{"formula": "TiPd", "sg": "P4/nmm, tetragonal", "case": "in the TiAg lattice", "xc": "PBEsol", "D(E) averaged from about 0.2 eV below to about 0.2 eV above EF [states/eV per atom]": 1.163, "avg. Fermi velocity vF [10⁵ m/s]": 2.280, "intraband plasma frequency ωp (isotropic average) [eV]": 3.941, "unscreened plasma energy in the basal plane [eV]": 4.142, "c-axis Drude plasma frequency [eV]": 3.504, "product of resistivity and electron mean free path, averaged over directions [10⁻¹⁶ Ω m²]": 10.83}